Q: What does DFT (r2SCAN) give for AlN (hexagonal, P63mc) with 6.25% Te occupancy on the N site (3.0×10²¹ cm⁻³) (neutral dopants arranged periodically, fixed undoped r2SCAN cell, without spin-orbit interaction) (remark: not checked against measurements; the structure may be peculiar to so small a cell; the conduction band edge is ill-defined)?
A: The change in energy on doping of the lowest minority-spin level arising from the splitting of the conduction band edge is -0.799 eV, the spectral weight of the lowest component of the split conduction band minimum in the minority-spin channel is 40 %, the energy shift on doping of the second-lowest component of the split conduction band minimum in the minority-spin channel is 0.625 eV and the minority-spin spectral weight of the second-lowest level of the split conduction band edge is 40 %.

Task: estimate the TASK on r²SCAN geometries result for ZnTe:Ga (F-43m, [Ga] = 1.1×10²¹ cm⁻³, 6.25% of the Zn sublattice) (neutral dopants in a periodic supercell, lattice constants fixed at the undoped r2SCAN+rVV10 values, without SOC) (remark: not checked against measurements; the conduction band edge is ill-defined).
Answer: change in energy on doping of the lowest minority-spin level arising from the splitting of the conduction band edge -0.435 eV, spectral weight of the lowest component of the split conduction band minimum in the minority-spin channel 49 %, energy shift on doping of the second-lowest component of the split conduction band minimum in the minority-spin channel 0.214 eV and minority-spin spectral weight of the second-lowest level of the split conduction band edge 47 %

Task: estimate the LAK on r²SCAN geometries result for ZnSe (F-43m) with Ga on 6.25% of the Zn sites (1.4×10²¹ cm⁻³) (periodic array of neutral dopants, at the undoped r2SCAN lattice, no spin-orbit coupling) (remark: not checked against measurements; its carriers are neither clearly free nor bound; the conduction band edge is ill-defined).
Answer: change in energy on doping of the lowest component of the split majority-spin conduction band edge -0.532 eV, majority-spin spectral weight of the lowest CBM sublevel 66 %, ΔE on doping (2nd-lowest sublevel of the split CB edge, majority spin) 0.603 eV and w_2 of the split conduction band minimum (majority spin) 33 %

Task: estimate the LAK on r²SCAN geometries result for Te-doped InGaZnO4 (R3m, 11.1% of Ga sites substituted, 1.4×10²¹ cm⁻³) (periodically doped crystal, Ga and Zn segregated by layer, neutral dopants in a C_s configuration, cell held at the pristine r2SCAN size and shape, no spin-orbit interaction) (remark: not checked against measurements; another form is close in energy, and other methods may prefer it; the conduction band edge is ill-defined).
Answer: change in energy on doping of the lowest minority-spin level arising from the splitting of the conduction band edge -1.642 eV, spectral weight of the lowest component of the split conduction band minimum in the minority-spin channel 29 %, energy shift on doping of the second-lowest component of the split conduction band minimum in the minority-spin channel 0.481 eV and minority-spin spectral weight of the second-lowest level of the split conduction band edge 66 %

Q: What does LAK on r²SCAN geometries give for nitrogen-doped silicon (Fd-3m) with a substitutional dopant concentration of 2.3×10²⁰ cm⁻³ (0.463 at.%) (periodically repeated neutral impurity with 3m point symmetry, at the pure host's r2SCAN lattice constants, SOC not included) (remark: not checked against measurements; another form is close in energy, and other methods may prefer it)?
A: The change in energy on doping of the lowest minority-spin level arising from the splitting of the conduction band edge is -0.064 eV, the spectral weight of the lowest component of the split conduction band minimum in the minority-spin channel is 36 %, the energy shift on doping of the second-lowest component of the split conduction band minimum in the minority-spin channel is 0.013 eV, the minority-spin spectral weight of the second-lowest level of the split conduction band edge is 48 %, the ΔE on doping of the third-lowest level into which the CB edge splits, minority spin is 0.188 eV and the spectral weight of the third-lowest level into which the conduction band edge splits, minority spin is 14 %.

Q: What does TASK on r²SCAN geometries give for diamond (Fd-3m) with Sb_C defects at a concentration of 2.8×10²¹ cm⁻³ (site fraction 1.56%) (neutral dopants arranged periodically, fixed undoped r2SCAN cell, without spin-orbit interaction) (remark: not checked against measurements)?
A: The change in energy on doping of the lowest level arising from the conduction band edge splitting is -0.304 eV, the spectral weight of the lowest CBM-derived level is 48 %, the shift with doping of the next-to-lowest level of the split conduction band minimum (CBM) is -0.061 eV and the CB-edge spectral weight in the 2nd-lowest split level is 47 %.

Task: estimate the LAK on r²SCAN geometries result for 3C-SiC (F-43m) with O on 3.12% of the C sites (1.5×10²¹ cm⁻³) (periodic array of neutral dopants, at the undoped r2SCAN lattice, site symmetry 3m, no spin-orbit coupling) (remark: not checked against measurements; another form is close in energy, and other methods may prefer it).
Answer: change in energy on doping of the lowest level arising from the conduction band edge splitting -0.679 eV, spectral weight of the lowest CBM-derived level 29 %, shift with doping of the next-to-lowest level of the split conduction band minimum (CBM) 0.047 eV and CB-edge spectral weight in the 2nd-lowest split level 66 %

Task: estimate the LAK on r²SCAN geometries result for 3C-SiC (F-43m) containing 3.0×10²¹ cm⁻³ of substitutional Pb_C (6.25% of the C sublattice) (neutral dopants arranged periodically, fixed undoped r2SCAN cell, without spin-orbit interaction) (remark: not checked against measurements; the doped cell is a semimetal; the conduction band edge is ill-defined).
Answer: change in energy on doping of the lowest level arising from the conduction band edge splitting -1.104 eV, spectral weight of the lowest CBM-derived level 29 %, shift with doping of the next-to-lowest level of the split conduction band minimum (CBM) 0.275 eV and CB-edge spectral weight in the 2nd-lowest split level 62 %